Simulation summary

r2SCAN predicts that SrAu9Al3 (C2/m, No. 12) has an avg. Bader charge (Sr) of 1.47 e, an avg. Bader charge (Au) of -0.79 e and an avg. Bader charge (Al) of 1.88 e.